DFT (PBE) run on K2CuFeH6 (potassium copper iron hydride) in P4/mmm, No. 123 finished: magnetic moment = 0.20 μB/atom
PW91 run on CoMo in Pm-3m finished: magnetic moment = 1.00 μB/atom
vdW-DF-cx run on Cr3Fe3Sn2 intermetallic in P-6m2, No. 187, +2% strain along [0001], no Poisson relaxation finished: magnetic moment = 0.89 μB/atom
DFT (r2SCAN) run on bcc Co finished: magnetic moment = 1.91 μB/atom; vs measured: saturation moment per atom = 1.41 μB (bcc)